formula & symmetry & functional & excess enthalpy over a mechanical mixture of Cm Hg3Zn3Se4Te2 and Cm Hg3Zn3S4Te2 [meV atom⁻¹] \\
\hline
Hg3Zn3SeS3Te2 & Cm & HSE & 0.054 \\